formula  space group  method  result
potassium phosphide (K2P3)  #69  HSE06 with spin–orbit coupling  undoped Seebeck coefficient (a, 600 K) 396 μV/K; undoped Seebeck coefficient (a, 900 K) 298 μV/K; undoped Seebeck coefficient (b, 600 K) 724 μV/K; undoped Seebeck coefficient (b, 900 K) 571 μV/K; undoped Seebeck coefficient (c, 600 K) -915 μV/K; undoped Seebeck coefficient (c, 900 K) -620 μV/K
strontium indium phosphide (Sr3In2P4)  #58  HSE06 with spin–orbit coupling  undoped Seebeck coefficient (600 K) -475 μV/K